Computed values

formula	theory	result	lab value
Ni	AM05	DOS near EF (about ±0.2 eV) 1.710 states/eV per atom; mean Fermi speed 2.781 10⁵ m/s; spin polarisation in the vicinity of the Fermi level -80.32 %; G_VRH 109.6 GPa; Young's modulus (Voigt–Reuss–Hill average) 283.4 GPa; single-crystal elastic constant C11 317.1 GPa	shear modulus 75 GPa (fcc), Young's modulus 199.5 GPa (293 K, unmagnetised, soft), C11 261 GPa
cubic GeSe	GGA-PBEsol	heat of formation -0.2 eV atom⁻¹	GeSe (Pnma): formation enthalpy -50.3 kJ/mol (298.15 K, fluorine combustion calorimetry)